{"compound": "bare W(110) surface relative to amorphous HfO2 with 6.7 OH nm⁻²", "system": "initial uptake of tetrakis(tert-butoxo)hafnium after the inhibitor butanal (100 Pa; a layer with a one-molecule gap in each cell wherever it stays), precursor at 10 Pa", "method": "transition-state theory on optB88-vdW//r2SCAN+rVV10 (no better than guessing on published processes)", "remark": "r2SCAN+rVV10 missed its lab check on sticking probabilities; first steps on ideal surfaces, not a film's selectivity; one patch of a glass that a learned potential made; this approach missed its lab check on selectivity; uptake on HfO2 is rough; uptake on W(110) may be too high", "log10 of the uptake rate on W(110) over that on HfO2 (150 °C)": -5.3, "log10 of the uptake rate on W(110) over that on HfO2 (250 °C)": -6.5, "log10 of the uptake rate on W(110) over that on HfO2 (350 °C)": -7.2}
{"compound": "gas-phase ion-pair formation e⁻ + ZrCl2(OEt) → ZrCl(OEt)⁺ + Cl⁻ + e⁻", "method": "r2SCAN-D4//ωB97X-D3(BJ)", "remark": "not checked against measurements", "thermochemical threshold energy at 0 K [eV]": 8.14}
{"compound": "Ge on In's site beside a vacancy of Se in free-standing monolayer InSe", "method": "rev-vdW-DF2", "most stable charge with Fermi level in mid gap [e]": 0.00}
{"compound": "non-crystalline In2O3", "system": "O atom (bonded to 3 In; 2.92 Å from the defect) at an O vacancy holding one H (charge +1; as H on metal; the missing O was bonded to 3 In; nearest metals In at 1.6 Å, In at 2.2 Å, In at 2.4 Å, In at 3.1 Å and In at 3.8 Å)", "method": "LAK on r2SCAN geometries", "remark": "such values missed their lab check; a learned potential made the glass; includes a lasting rearrangement of the glass", "quadrupole coupling C_Q of ¹⁷O [MHz]": 3.78}